DFT results

ZrLi2Cl6 [R-3] | r2SCAN+D3(BJ)-ATM | formation energy: -2.16 eV per atom